DFT results

r2SCAN predicts that ScMgAg (I4mm) has a formation enthalpy of -0.15 eV atom⁻¹.